crystal & symmetry & system & functional & result & experimental value \\
\hline
CdSiN2 & I-42d, no. 122 & -0.75% biaxial strain in the (001) plane & HSE06 & computed direct band gap 3.671 eV & - \\
MgAg2SiTe4 & I-42m, no. 121 & -2% biaxial strain in the (100) plane & GGA-PBEsol & computed direct band gap 0.506 eV & - \\
AgLi2LaP2 & P-3m1 & +3% uniaxial strain along [0001] & HSE06 & computed direct band gap 0.891 eV; elastic strain energy 5.807 meV per atom; uniaxial tensile stress (negative in compression) 3.365 GPa & - \\
In6As5Sb & P-4m2, no. 115 & - & HSE06 & computed direct band gap 0.192 eV & - \\
PbCd2ZnSe4 & Pm, no. 6 & +2.4% biaxial strain in the (001) plane & HSE06 & computed direct band gap 2.013 eV; elastic strain energy 4.221 meV per atom; mean in-plane stress σ_∥ (positive = tensile) 0.911 GPa & - \\
ordered PbS0.25Se0.5Te0.25 & Cmmm, no. 65 & - & MN12-SX & computed direct band gap 1.056 eV & - \\
ordered In0.25Al0.75P0.75As0.25 & P3m1, no. 156 & on the lattice of InGa3P3As & HSE06 & computed direct band gap 2.377 eV & - \\
HfSi3C4 & Amm2, no. 38 & - & r²SCAN & computed direct band gap 1.951 eV & - \\
AgInSe2 & R-3m, no. 166 & +1.5% uniaxial strain along [1-100] & HSE06 & computed direct band gap 1.064 eV; elastic strain energy -3.211 meV per atom; uniaxial tensile stress (negative in compression) -0.052 GPa & unstrained AgInSe2 (chalcopyrite, I-42d): band gap 1.24 eV (direct) \\
NaBaAlH6 & F-43m, no. 216 & - & LDA (VWN) & computed direct band gap 2.556 eV & - \\
ordered CdSe0.25Te0.75 & P3m1, no. 156 & - & GW (G0W0@HSE06) & computed direct band gap 1.460 eV & - \\
ordered Hg0.5Zn0.5Te & P-4m2, no. 115 & +1.5% biaxial strain in the (001) plane & GW (G0W0@r²SCAN) & computed direct band gap 0.800 eV & - \\